- CoAg2Al2 intermetallic (R3m, rhombohedral), (11-20) surface plane, 5.6 Å film: hybrid DFT (HSE06) work function Φ 4.03 eV